Simulation summary

With SCAN, we obtain for monoclinic S2 Se1 Sn4 Te1 (space group Pm) an average electron effective mass of 0.32 m_0.
Calculations on cubic F6 Mg1 Na2 Zn1 (space group Fm-3m) with r²SCAN yield an average electron effective mass of 0.54 m_0.
With AM05, we obtain for RbAlPH (space group P63mc) an average electron effective mass of 0.41 m_0.
With LMBJ, we obtain for tetragonal Cd1 Se8 Sn1 Zn6 (space group P-42m) an average electron effective mass of 0.31 m_0.
Calculations on monoclinic Nb2 S5 (space group C2/m) with r²SCAN (remark: doubtful: it relaxed to a cell whose proportions differ from the given one's by over 8%) yield an average electron effective mass of 0.65 m_0.
With TM, we obtain for monoclinic S3 Se1 Te3 Y4 (space group C2) an average electron effective mass of 0.41 m_0.
With AK13, we obtain for monoclinic Au1 Cs1 K1 P1 (space group P2_1/m) an average electron effective mass of 0.44 m_0.
Calculations on rhombohedral Al1 O6 Sn2 Ta1 (space group R-3) with PBEsol yield an average electron effective mass of 0.53 m_0.
With N12, we obtain for AgCuGa2Te2S2 (space group C2) (remark: doubtful: the gap is so narrow that the bands may be inverted) an average electron effective mass of 0.07 m_0.
Calculations on rhombohedral Hg2 Mg3 S3 Te2 (space group R3m) with HSE06 yield an average electron effective mass of 0.14 m_0.
Calculations on BaSrCdCl6 (space group Imm2) with GAM yield an average electron effective mass of 0.68 m_0.
Calculations on monoclinic Cd1 Cl4 K2 (space group C2/m) with r²SCAN yield an average electron effective mass of 0.46 m_0.
Calculations on trigonal Al3 As1 Sb2 (space group P3m1) with LDA yield an average electron effective mass of 0.10 m_0.
Calculations on CaZn2O3 (space group P63mc) with PBEsol yield an average electron effective mass of 0.24 m_0.
Calculations on monoclinic Ba1 Cl2 H1 (space group P2/m) with r²SCAN (remark: doubtful) yield an average electron effective mass of 0.66 m_0.
With PBEsol+D3(BJ), we obtain for tetragonal Be1 Se5 Zn4 (space group I-4) an average electron effective mass of 0.12 m_0.
Calculations on Hf2ZrS5Se (space group Cm) with r²SCAN+D3(BJ)-ATM (remark: doubtful) yield an average electron effective mass of 0.65 m_0.
With r²SCAN+D3(BJ)-ATM, we obtain for hexagonal At3 Ca1 K1 (space group P6_3/mmc) an average electron effective mass of 0.28 m_0.
Calculations on tetragonal Ca3 S4 Sr1 (space group P4/mmm) with revTPSS (remark: doubtful) yield an average electron effective mass of 0.41 m_0.
Calculations on Li2RbPS4 (space group I-42m) with r²SCAN yield an average electron effective mass of 0.64 m_0.
Calculations on monoclinic Be1 Pb3 S4 (space group C2/m) with HSE06 yield an average electron effective mass of 0.26 m_0.
Calculations on tetragonal As1 Bi1 Ca2 K2 (space group P4mm) with optB88-vdW yield an average electron effective mass of 0.19 m_0.
With HISS+SOC, we obtain for ZnGa2Se2S2 (space group C2) an average electron effective mass of 0.20 m_0.
With LDA+U, we obtain for orthorhombic Ge1 Hf1 O4 (space group Cmmm) an average electron effective mass of 0.35 m_0.
With PBEsol, we obtain for La2Sn2S3OCl2 (space group Pm) an average electron effective mass of 0.49 m_0.
With PBEsol, we obtain for rhombohedral I6 In1 Na2 Y1 (space group R3) an average electron effective mass of 0.88 m_0.
Calculations on orthorhombic Ba1 Ca1 F6 Sr1 (space group Imm2) with PBEsol yield an average electron effective mass of 0.52 m_0.
With LDA, we obtain for rhombohedral Au1 F6 Rb1 (space group R-3m) (remark: doubtful) an average electron effective mass of 2.89 m_0.
With BEEF-vdW, we obtain for monoclinic Sb4 Se5 Te1 (space group Cm) an average electron effective mass of 0.20 m_0.
With HISS, we obtain for MgBiO3 (space group R-3) an average electron effective mass of 0.63 m_0.
With MVS, we obtain for trigonal Br6 Li2 Te1 (space group P-31m) an average electron effective mass of 0.91 m_0.
With r²SCAN, we obtain for tetragonal Ca1 Ga2 P4 Si1 (space group I-42m) an average electron effective mass of 0.14 m_0.